Task: estimate the ωB97M-V//ωB97X-D3(BJ) result for the gas-phase reaction Al(CH3CH(CH3)O)(CH3)2 + SiH3OSiOSiH3 → Al(Si(CH3)(OSiH3)2)(CH3CH(CH3)O)(CH3) (second reactant: a molecular model of a twofold Si, which is a silylene; surface modeled: silica) (remark: not checked against measurements; the new group bends back onto the metal, which a surface may not allow).
Answer: ΔrG(200 °C, 1 bar) -26.0 kJ mol⁻¹, ΔrG(300 °C, 1 bar) -5.7 kJ mol⁻¹ and ΔrG(400 °C, 1 bar) 14.4 kJ mol⁻¹